Computed values

We ran HSE06 on Mg3InGaO6 (space group R3m) and found that its calculated lowest direct bandgap is 3.890 eV.